Relaxed structures from a DFT study of In on Al's site at the As core of the 30° Shockley partial in AlAs (F-43m)

They can include metastable forms and reference structures, such as a clean host or a free molecule. Learned potentials proposed many of the starting structures, and made any amorphous part.

The defect in the dipole's cell (Al287As288In), relaxed in r2SCAN:
576
Lattice="21.4726 -19.6914 0.9582 20.3661 19.6914 -0.876 0 0 16.0645" pbc="T T T"
As 12.513 9.422 -0.375
Al 14.851 10.232 -0.253
Al 28.769 10.231 -0.314
As 17.219 6.144 -0.205
As 24.186 6.13 -0.176
Al 26.499 6.943 -0.232
Al 19.543 6.952 -0.173
As 19.513 9.408 -0.186
As 26.465 9.4 -0.236
Al 21.834 10.219 -0.182
As 14.877 12.695 -0.227
Al 17.21 13.511 -0.152
Al 24.143 13.488 -0.178
Al 17.289 3.69 -0.139
Al 24.257 3.674 -0.12
As 21.83 12.677 -0.146
As 24.159 15.943 -0.102
As 17.275 15.97 -0.062
Al 15.255 0.42 0.027
Al 22.068 0.4 0.027
Al 19.607 16.805 -0.04
As 13.017 -0.459 0.104
Al 26.907 -2.86 0.223
Al 13.018 -2.925 0.271
As 29.341 -6.946 0.383
As 10.788 -3.922 0.446
As 31.692 -3.595 0.37
Al 10.749 -6.329 0.452
Al 31.671 -6.078 0.474
As 8.401 -7.018 0.592
Al 6.093 -2.934 0.688
As 6.099 -0.476 0.744
Al 34.046 -2.818 0.828
Al 3.895 0.444 0.946
As 41.276 -0.422 1.067
Al 38.977 0.411 1.132
As 34.211 -0.375 1.227
As 4.245 2.885 1.215
Al 6.595 3.72 1.272
As 6.651 6.176 1.369
Al 34.546 3.748 1.477
As 34.587 6.197 1.511
As 32.238 3.02 1.634
Al 9.003 6.949 1.555
Al 11.349 10.275 1.61
As 9.688 -0.672 1.69
As 11.441 2.824 1.672
As 13.709 6.145 1.71
Al 29.955 7.005 1.656
As 29.94 9.451 1.674
Al 13.766 3.685 1.784
Al 27.724 3.681 1.827
As 20.708 6.134 1.843
As 27.663 6.142 1.769
Al 23.026 6.947 1.832
Al 16.042 6.958 1.79
As 16.024 9.418 1.767
As 22.994 9.404 1.822
Al 18.352 10.23 1.82
Al 25.309 10.216 1.781
As 25.3 12.674 1.813
As 30.079 -0.429 1.919
As 18.458 2.863 1.891
As 25.42 2.858 1.893
Al 20.777 3.677 1.903
As 18.365 12.69 1.857
Al 20.687 13.509 1.873
Al 23.059 16.802 1.936
As 23.255 -0.421 2.037
Al 11.825 0.41 2.036
Al 25.561 0.402 2.003
As 20.74 15.97 1.961
As 16.306 -0.413 2.098
Al 18.61 0.41 2.052
As 18.761 -16.817 2.21
Al 21.075 -15.986 2.173
As 21.145 -13.525 2.249
Al 21.139 -6.147 2.25
As 21.079 -3.691 2.179
Al 16.438 -2.87 2.206
Al 23.397 -2.874 2.182
Al 16.528 -12.69 2.308
Al 23.467 -12.705 2.258
As 16.532 -10.235 2.331
As 23.492 -10.244 2.284
Al 18.845 -9.421 2.286
Al 25.818 -9.425 2.327
As 18.823 -6.963 2.266
As 25.811 -6.966 2.297
Al 14.181 -6.167 2.346
As 14.139 -3.706 2.301
As 28.097 -3.686 2.272
Al 30.421 -2.829 2.307
Al 32.212 0.668 2.303
Al 28.14 -6.143 2.367
Al 9.578 -3.047 2.374
As 30.497 -10.267 2.469
Al 11.896 -9.456 2.462
As 11.881 -7.008 2.491
As 32.841 -6.94 2.514
Al 7.24 -6.199 2.611
Al 35.185 -6.155 2.729
As 7.252 -3.741 2.666
As 35.241 -3.695 2.816
In 7.506 0.436 2.76
Al 37.594 -2.884 2.912
As 2.846 -0.423 2.977
Al 0.552 0.419 3.034
As 37.818 -0.43 3.117
Al 35.516 0.374 3.216
As 7.832 2.984 3.296
As 35.666 2.856 3.445
Al 33.433 6.993 3.54
Al 10.217 3.635 3.619
As 10.197 6.111 3.596
As 12.519 9.433 3.642
Al 31.144 3.822 3.675
As 31.103 6.255 3.661
Al 12.524 6.962 3.697
Al 28.78 10.243 3.696
As 14.944 2.86 3.833
As 28.888 2.859 3.824
As 17.212 6.135 3.813
As 24.192 6.135 3.838
Al 19.539 6.949 3.845
Al 26.504 6.956 3.781
As 19.515 9.408 3.83
As 26.472 9.413 3.779
Al 14.854 10.243 3.765
Al 21.836 10.223 3.835
As 14.871 12.706 3.792
Al 24.16 13.5 3.839
As 21.948 2.858 3.919
Al 17.277 3.677 3.882
Al 24.257 3.677 3.893
As 21.843 12.684 3.87
Al 17.204 13.514 3.868
As 24.207 15.963 3.917
As 26.688 -0.421 4.045
Al 22.094 0.404 4.034
Al 28.992 0.381 3.964
As 17.259 15.974 3.963
Al 19.589 16.805 3.981
As 19.795 -0.419 4.052
Al 15.085 0.412 4.074
As 22.225 -16.81 4.175
Al 17.601 -15.994 4.232
Al 24.554 -15.979 4.186
As 17.607 -3.695 4.209
As 24.574 -3.695 4.213
Al 19.914 -2.874 4.178
Al 26.897 -2.867 4.247
As 12.748 -0.426 4.186
As 17.67 -13.529 4.301
As 24.629 -13.519 4.27
Al 19.984 -12.705 4.264
Al 26.959 -12.697 4.335
As 20.002 -10.244 4.291
As 26.996 -10.233 4.35
Al 22.322 -9.425 4.288
As 15.354 -6.975 4.338
As 22.306 -6.966 4.266
Al 17.662 -6.152 4.276
Al 24.63 -6.151 4.291
Al 12.957 -2.882 4.294
As 13.071 -10.256 4.439
Al 15.376 -9.429 4.35
As 29.345 -6.941 4.4
As 31.707 -3.585 4.382
Al 29.332 -9.416 4.454
Al 10.69 -6.152 4.484
Al 31.676 -6.073 4.488
As 10.646 -3.661 4.493
As 8.395 -6.994 4.604
Al 6.162 -2.923 4.74
Al 34.085 -2.849 4.83
As 6.356 -0.47 4.942
Al 32.282 0.667 4.891
Al 4.057 0.419 4.973
As 41.214 -0.422 5.097
Al 38.917 0.414 5.166
As 4.264 2.878 5.223
As 34.422 -0.442 5.26
Al 6.604 3.714 5.309
As 6.659 6.172 5.395
Al 34.569 3.753 5.477
As 34.595 6.201 5.529
Al 9.007 6.95 5.57
Al 11.349 10.277 5.626
As 11.4 2.799 5.713
As 32.281 2.998 5.654
As 13.698 6.127 5.731
Al 29.95 7.014 5.685
As 29.937 9.458 5.693
Al 13.745 3.661 5.813
Al 27.714 3.685 5.816
As 27.659 6.145 5.782
Al 16.033 6.949 5.807
Al 23.027 6.944 5.846
As 16.02 9.411 5.781
As 22.992 9.401 5.838
Al 18.35 10.226 5.835
Al 25.307 10.21 5.799
As 25.294 12.664 5.836
As 18.464 2.862 5.905
As 25.412 2.859 5.906
Al 20.781 3.677 5.917
As 20.709 6.133 5.858
As 18.366 12.686 5.87
Al 20.689 13.508 5.886
Al 23.059 16.807 5.942
As 16.327 -0.421 6.05
As 30.276 -0.362 5.961
Al 18.624 0.409 6.035
Al 25.529 0.402 6.034
As 20.742 15.969 5.968
As 23.231 -0.424 6.065
As 18.746 -16.815 6.227
Al 21.064 -15.984 6.191
As 21.076 -3.692 6.201
Al 16.439 -2.877 6.205
Al 23.392 -2.876 6.202
As 21.141 -13.523 6.266
Al 16.534 -12.688 6.324
Al 23.462 -12.697 6.276
As 23.493 -10.237 6.3
Al 18.847 -9.42 6.304
Al 25.82 -9.417 6.347
As 18.822 -6.963 6.288
As 25.82 -6.956 6.314
Al 14.186 -6.172 6.345
Al 21.138 -6.149 6.269
As 14.141 -3.714 6.279
As 28.123 -3.665 6.284
Al 30.452 -2.792 6.319
Al 11.653 0.395 6.266
As 16.534 -10.232 6.352
Al 11.895 -9.459 6.445
As 11.884 -7.012 6.437
Al 28.151 -6.128 6.383
As 30.498 -10.266 6.486
As 32.838 -6.938 6.532
Al 7.239 -6.231 6.643
Al 9.535 -3.012 6.626
As 7.236 -3.788 6.731
Al 35.181 -6.153 6.756
As 35.227 -3.692 6.859
Al 37.578 -2.876 6.94
As 2.846 -0.416 6.943
Al 0.555 0.423 7.014
Al 7.357 0.443 7.008
As 37.768 -0.418 7.175
As 9.536 -0.604 7.256
Al 35.467 0.434 7.304
As 7.778 2.865 7.321
As 35.665 2.892 7.473
Al 10.166 3.617 7.644
As 10.174 6.095 7.614
Al 33.428 7 7.553
Al 31.122 3.757 7.665
As 31.113 6.209 7.666
Al 12.509 6.949 7.712
As 12.513 9.424 7.657
Al 28.771 10.227 7.718
As 14.968 2.862 7.846
As 28.854 2.883 7.83
As 17.219 6.143 7.828
Al 26.499 6.943 7.8
As 19.515 9.41 7.847
As 26.466 9.399 7.797
Al 14.851 10.233 7.78
As 14.877 12.695 7.806
Al 29.028 0.434 7.913
As 21.946 2.856 7.938
Al 17.288 3.689 7.894
Al 24.257 3.674 7.912
As 24.186 6.13 7.856
Al 19.544 6.953 7.86
Al 21.835 10.223 7.851
As 21.835 12.682 7.887
Al 17.21 13.511 7.881
Al 24.149 13.496 7.856
As 24.17 15.956 7.935
As 26.727 -0.411 8.032
As 17.273 15.97 7.971
Al 19.604 16.806 7.995
As 12.993 -0.459 8.149
As 19.759 -0.416 8.075
Al 15.238 0.418 8.065
Al 22.068 0.4 8.058
As 22.226 -16.808 8.184
Al 24.557 -15.98 8.192
As 17.591 -3.69 8.227
As 24.584 -3.689 8.226
Al 19.901 -2.871 8.194
Al 17.608 -15.988 8.256
As 17.673 -13.524 8.319
As 24.629 -13.52 8.28
Al 19.986 -12.703 8.283
As 20.006 -10.242 8.308
Al 22.325 -9.424 8.306
As 22.312 -6.965 8.282
Al 17.652 -6.149 8.293
Al 24.635 -6.146 8.307
Al 13.016 -2.924 8.306
Al 26.908 -2.86 8.256
Al 26.961 -12.7 8.355
As 26.994 -10.236 8.368
Al 15.365 -9.426 8.366
As 15.34 -6.968 8.356
As 29.341 -6.946 8.417
As 31.691 -3.595 8.403
As 13.051 -10.235 8.454
Al 29.33 -9.42 8.471
Al 10.746 -6.312 8.491
Al 31.671 -6.078 8.507
As 10.78 -3.899 8.492
As 8.405 -7.023 8.626
Al 6.103 -2.906 8.747
Al 34.046 -2.818 8.86
As 6.143 -0.434 8.916
Al 3.905 0.446 9.003
As 41.269 -0.422 9.107
Al 38.972 0.412 9.167
As 4.236 2.889 9.247
As 34.21 -0.375 9.257
Al 6.595 3.692 9.321
As 6.653 6.153 9.414
Al 34.545 3.747 9.508
As 34.587 6.196 9.542
Al 8.999 6.941 9.591
Al 11.346 10.27 9.643
As 11.441 2.821 9.701
As 32.237 3.02 9.666
As 13.707 6.142 9.742
Al 29.957 7.001 9.688
As 29.942 9.446 9.706
As 9.6 -0.618 9.789
Al 13.765 3.683 9.817
As 27.664 6.14 9.801
Al 16.04 6.957 9.823
As 16.022 9.416 9.8
Al 25.309 10.214 9.814
As 25.3 12.671 9.846
As 18.459 2.862 9.923
As 25.42 2.858 9.925
Al 20.778 3.677 9.935
Al 27.724 3.68 9.859
As 20.708 6.133 9.875
Al 23.026 6.946 9.864
As 22.993 9.404 9.854
Al 18.351 10.23 9.853
As 18.365 12.69 9.89
Al 20.688 13.509 9.906
As 30.079 -0.429 9.951
Al 25.562 0.402 10.035
As 20.739 15.969 9.994
Al 23.058 16.803 9.971
As 16.307 -0.415 10.126
As 23.256 -0.421 10.068
Al 11.789 0.404 10.079
Al 18.61 0.41 10.082
As 18.758 -16.816 10.243
Al 21.073 -15.985 10.207
As 21.08 -3.691 10.21
Al 16.44 -2.872 10.237
Al 23.397 -2.874 10.214
As 21.143 -13.524 10.283
Al 16.528 -12.691 10.339
Al 23.465 -12.705 10.293
As 23.491 -10.244 10.318
Al 18.845 -9.421 10.317
As 18.823 -6.964 10.298
As 25.81 -6.964 10.331
Al 21.139 -6.148 10.282
As 14.142 -3.709 10.332
As 28.097 -3.687 10.304
Al 30.421 -2.829 10.34
Al 32.211 0.668 10.335
As 16.532 -10.235 10.362
Al 25.816 -9.423 10.364
Al 14.184 -6.169 10.377
Al 28.139 -6.143 10.401
Al 9.566 -3.022 10.42
As 30.495 -10.273 10.504
Al 11.897 -9.459 10.492
As 11.884 -7.01 10.52
As 32.839 -6.943 10.547
Al 7.243 -6.214 10.643
As 7.258 -3.764 10.699
Al 35.183 -6.157 10.761
As 35.238 -3.697 10.849
Al 7.506 0.414 10.779
Al 37.59 -2.885 10.944
As 2.836 -0.423 11.016
As 37.811 -0.431 11.149
Al 0.545 0.42 11.072
Al 35.511 0.374 11.249
As 7.821 2.825 11.311
As 35.664 2.856 11.478
Al 10.19 3.595 11.643
As 10.182 6.079 11.627
Al 33.434 6.99 11.571
Al 31.144 3.821 11.708
As 31.103 6.254 11.694
Al 12.512 6.944 11.728
As 12.513 9.419 11.674
Al 28.782 10.235 11.728
As 17.212 6.135 11.845
Al 26.504 6.954 11.813
As 26.472 9.411 11.811
Al 14.848 10.236 11.796
As 14.868 12.7 11.824
As 14.945 2.858 11.864
As 28.888 2.858 11.856
Al 17.278 3.677 11.914
Al 24.257 3.676 11.925
As 24.192 6.134 11.87
Al 19.539 6.949 11.877
As 19.516 9.408 11.862
Al 21.837 10.225 11.867
As 21.847 12.687 11.902
Al 17.201 13.511 11.899
Al 24.164 13.506 11.871
As 24.218 15.972 11.947
Al 28.992 0.381 11.996
As 21.949 2.858 11.951
As 17.255 15.971 11.995
Al 19.585 16.803 12.012
As 19.798 -0.419 12.081
As 26.687 -0.421 12.078
Al 15.09 0.41 12.102
Al 22.096 0.404 12.065
As 22.222 -16.81 12.209
Al 24.552 -15.982 12.221
As 17.609 -3.697 12.241
As 24.573 -3.693 12.245
Al 19.915 -2.874 12.209
As 12.756 -0.432 12.209
Al 17.599 -15.994 12.265
As 17.668 -13.529 12.333
As 24.627 -13.521 12.304
Al 19.982 -12.705 12.297
As 20 -10.243 12.324
Al 22.32 -9.425 12.321
As 22.305 -6.966 12.299
Al 17.664 -6.153 12.307
Al 24.628 -6.149 12.324
Al 12.962 -2.887 12.325
Al 26.897 -2.867 12.279
Al 26.96 -12.705 12.37
As 26.995 -10.239 12.383
Al 15.377 -9.431 12.382
As 15.356 -6.977 12.369
As 29.344 -6.944 12.432
As 31.705 -3.587 12.415
As 13.073 -10.26 12.468
Al 29.33 -9.42 12.487
Al 10.694 -6.161 12.511
Al 31.675 -6.075 12.521
As 10.653 -3.672 12.517
As 8.399 -7.005 12.634
Al 6.176 -2.906 12.751
As 6.438 -0.439 12.843
Al 34.083 -2.85 12.863
Al 32.281 0.667 12.924
Al 4.095 0.41 12.983
As 41.201 -0.424 13.127
Al 38.909 0.414 13.199
As 34.42 -0.443 13.294
As 4.269 2.868 13.254
Al 6.617 3.675 13.318
As 6.664 6.142 13.417
Al 34.568 3.753 13.51
As 34.595 6.201 13.562
Al 9.005 6.939 13.6
As 11.399 2.79 13.74
As 32.28 2.998 13.687
Al 29.95 7.012 13.719
As 29.937 9.456 13.728
Al 11.346 10.271 13.658
Al 13.743 3.658 13.842
Al 27.714 3.684 13.849
As 13.695 6.123 13.762
As 27.658 6.145 13.814
Al 16.031 6.947 13.838
As 16.019 9.408 13.813
Al 25.306 10.208 13.83
As 18.465 2.862 13.937
As 25.412 2.859 13.938
Al 20.782 3.677 13.949
As 20.71 6.133 13.89
Al 23.027 6.944 13.878
As 22.991 9.4 13.87
Al 18.349 10.224 13.867
As 18.365 12.685 13.901
As 25.294 12.663 13.867
Al 20.688 13.507 13.916
As 30.275 -0.363 13.993
As 20.742 15.968 13.997
Al 23.059 16.807 13.969
As 16.336 -0.421 14.076
As 23.231 -0.423 14.098
Al 18.63 0.409 14.064
Al 25.528 0.402 14.067
Al 21.063 -15.983 14.224
As 21.076 -3.692 14.234
Al 16.442 -2.877 14.236
Al 23.392 -2.875 14.235
As 18.744 -16.815 14.26
As 21.138 -13.523 14.298
Al 23.46 -12.698 14.309
As 23.491 -10.237 14.332
Al 18.846 -9.42 14.337
As 18.821 -6.963 14.321
As 25.818 -6.955 14.345
Al 21.137 -6.148 14.302
As 14.145 -3.717 14.31
As 28.122 -3.665 14.316
Al 11.67 0.388 14.287
Al 16.533 -12.687 14.357
As 16.533 -10.232 14.385
Al 25.818 -9.416 14.376
Al 14.188 -6.175 14.377
Al 28.15 -6.128 14.415
Al 30.451 -2.793 14.351
As 30.497 -10.275 14.517
Al 11.897 -9.467 14.475
As 11.889 -7.022 14.464
As 32.836 -6.942 14.563
Al 9.543 -3.032 14.645
Al 7.239 -6.235 14.665
As 7.238 -3.793 14.742
Al 35.179 -6.156 14.788
As 35.226 -3.695 14.891
As 2.848 -0.416 14.946
Al 37.577 -2.878 14.972
Al 0.556 0.422 15.031
Al 7.383 0.432 14.97
As 9.559 -0.624 15.249
As 37.765 -0.419 15.209
Al 35.465 0.434 15.338
As 7.785 2.853 15.351
As 35.665 2.893 15.506
As 10.175 6.091 15.646
Al 33.427 7.001 15.586
Al 10.169 3.611 15.673
Al 31.122 3.758 15.699
As 31.112 6.209 15.7
Al 12.509 6.948 15.744
Al 29.027 0.434 15.946
As 14.969 2.862 15.877
As 28.854 2.884 15.862
As 21.946 2.856 15.971
As 19.759 -0.415 16.109
As 26.726 -0.411 16.064
As 22.229 -16.81 16.214
Al 24.563 -15.985 16.224
Al 19.901 -2.871 16.228
Al 17.607 -15.987 16.289
As 24.63 -13.524 16.309
Al 19.985 -12.703 16.316
As 20.005 -10.242 16.34
Al 22.324 -9.423 16.338
As 22.311 -6.964 16.315
Al 17.651 -6.148 16.326
Al 24.634 -6.146 16.339
As 17.59 -3.689 16.261
As 24.583 -3.688 16.259
As 17.672 -13.524 16.352
Al 26.961 -12.702 16.369
As 26.994 -10.238 16.392
Al 15.364 -9.425 16.4
As 15.339 -6.967 16.39
As 13.051 -10.235 16.488
Al 29.33 -9.421 16.499
